Calculated properties

CaBiO3 [#146] / WC (remark: doubtful: it includes the strain energy of another functional's geometry) / formation energy: -1.89 eV per atom
HfCo2In [#225] / optB86b-vdW / formation energy: -0.32 eV per atom
Ti3TaAl2C2 [P3m1] / HSE / formation energy: -0.83 eV per atom
In3AlAs2Sb2 [#35] / HSE / formation energy: -0.30 eV per atom
Ca2Ag2Al [Immm] / PET-OMAD-S (machine-learned potential) / formation energy: -0.33 eV per atom
In2CS [#115] / GGA-PBEsol / formation energy: 0.20 eV per atom
HfTe2 [P63mc] / HSE (remark: doubtful: it includes the strain energy of another functional's geometry) / formation energy: -1.00 eV per atom
Mg4SnGeO8 [#216] / HSE / formation energy: -2.40 eV per atom
ScSb3Se4Te2 [Pm] / r2SCAN+rVV10 / formation energy: -0.58 eV per atom
Li2CdThTe4 [P2/m] / MS0 (remark: doubtful: it includes the strain energy of another functional's geometry) / formation energy: -0.89 eV per atom
TiPtGe [#187] / r2SCAN+rVV10 / formation energy: -0.82 eV per atom
Sc2VZnN [P4/mmm] / DFT-LDA (remark: doubtful: it includes the strain energy of another functional's geometry) / formation energy: -0.95 eV per atom
Ag4Zn2InGa [#65] / GGA-PBEsol / formation energy: -0.01 eV per atom
TaPt [#166] / PET-OMat-S (machine-learned potential) / formation energy: -0.35 eV per atom
V2Ni2PtPd [#25] / GGA-PBEsol / formation energy: -0.35 eV per atom
CuPtSb [F-43m] / rSCAN / formation energy: -0.23 eV per atom
PtNiSi [#131] / GAM / formation energy: -0.58 eV per atom
Pt4AlGa3 [#229] / HSE / formation energy: -0.75 eV per atom
AlGa2Ge [P4/mmm] / PBEsol+D3(BJ) / formation energy: 0.05 eV per atom
NbWCN [#109] / PET-OMat-S (machine-learned potential) / formation energy: -0.29 eV per atom
Sc3LiIn3Si2 [#189] / GGA-PBEsol / formation energy: -0.48 eV per atom
Zn2Ge2P3Sb [#5] / GGA-PBEsol / formation energy: -0.12 eV per atom
PdPtH6 [#148] / RPA@PBEsol (remark: doubtful: it includes the strain energy of another functional's geometry) / formation energy: 0.24 eV per atom
Na4Au2PBi [#38] / PET-OMat-S (machine-learned potential) / formation energy: -0.42 eV per atom
TaNi6Cu [#187] / PET-OMat-S (machine-learned potential) / formation energy: -0.14 eV per atom
YAu2Al2 [I4/mmm] / r²SCAN / formation energy: -0.79 eV per atom
PbB2ZrS3O3 [#1] / SevenNet-l3i5 (machine-learned potential) / formation energy: -1.59 eV per atom
gamma-CuBr / SOGGA / formation energy: -0.30 eV per atom [expt.: formation enthalpy -25.1 kcal/mol (sphalerite, 298 K)]
Hg4SSe2Te [#10] / HSE / formation energy: -0.04 eV per atom
C5Bi4 [R3c] / r²SCAN (remark: doubtful: it includes the strain energy of another functional's geometry) / formation energy: 1.49 eV per atom
In2AlPAs2 [P3m1] / vdW-DF-C09 (remark: doubtful: it includes the strain energy of another functional's geometry) / formation energy: -0.26 eV per atom
Sr6SSe3Te2 [C2/m] / AM05 (remark: doubtful: it includes the strain energy of another functional's geometry) / formation energy: -1.90 eV per atom